crystal; symmetry; system; theory; remark; result
KH2N; P21212; neutral H vacancy, 32-atom cell; DFT-r2SCAN; doubtful: the result may have an error that comes from the set-up or the analysis; maximum spin magnetic moment on a single atom 0.294 μ_B
CoCuC8N12; Cmmm; -; r2SCAN+rVV10; not the ground state; "lowest photon energy hν with α ≥ 10 μm⁻¹ 3.918 eV; reflectance R at λ = 589 nm 10.77 %; n(589 nm) 1.977; k at 589 nm 0.002; n(193 nm) 1.793; k at 193 nm 1.459"